{"formula": "V2InB2", "sg": "Cmmm", "xc": "DFT (PBEsol)", "density of electronic states g(E) within roughly 0.4 eV on either side of the Fermi level [states/eV per atom]": 0.799}
{"formula": "Ru5Pt", "sg": "Pmmn", "case": "(010) surface, 12.9 Å film", "xc": "DFT (PBEsol)", "surface energy [J/m2]": 3.34}
{"formula": "PtAu2Cu9", "sg": "P-3m1", "case": "(0001) face, 19.2 Å slab", "xc": "DFT (PBEsol)", "mean distance to the closest neighbouring atom [Å]": 2.581, "film thickness measured between the outermost atomic centers [Å]": 17.21, "shortest nearest-neighbor distance [Å]": 2.552}
{"formula": "Al3NAs2", "sg": "I-4m2", "case": "(1 0 0) face, 3.8 Å slab", "xc": "DFT (PBE)", "mean distance to the closest neighbouring atom [Å]": 2.135, "film thickness measured between the outermost atomic centers [Å]": 4.070, "shortest nearest-neighbor distance [Å]": 1.818}
{"formula": "1T-TiSe2", "case": "free-standing 2D crystal, 2L", "xc": "optB88-vdW", "workfunction [eV]": 5.53}
{"formula": "BeCdSeS", "sg": "Pmm2", "xc": "DFT (PBEsol)", "cell length a [Å]": 3.751, "lattice constant b [Å]": 3.833, "length of lattice vector c [Å]": 5.692}
{"formula": "ordered Mg0.5Cd0.5GeP2", "sg": "I-4", "xc": "PET-MAD-S 1.6 (machine-learned potential)", "incompressibility [GPa]": 68}
{"formula": "IrO2", "case": "(100)-oriented slab, roughly 9 Å in thickness, outermost O sites occupied by Se", "xc": "DFT (PBEsol)", "workfunction [eV]": 4.99}